Task: estimate the DFT-r2SCAN result for Ge on Ga's site next to a vacancy of Ga in wurtzite GaN [P63mc].
Answer: lowest energy found relative to the nearest-neighbour configuration for defects 4.5 Å apart in charge state -2 0.47 eV